{"compound": "InZr₄N₃", "space_group": "P6₃/mmc, hexagonal", "method": "r2SCAN meta-GGA", "B0 [GPa]": 184}
{"compound": "BaThSb₂", "space_group": "R-3m, rhombohedral", "method": "r2SCAN meta-GGA", "modulus of elasticity in shear [GPa]": 28, "modulus of elasticity in tension [GPa]": 71}
{"compound": "Ta4MoFe", "space_group": "P4/mmm", "system": "(102) surface", "method": "r2SCAN meta-GGA", "work function Φ [eV]": 4.20}
{"compound": "Sr₃Al₂P₄", "space_group": "C2/c, monoclinic", "system": "(001) face", "method": "r2SCAN meta-GGA", "surface formation energy [J/m2]": 0.74}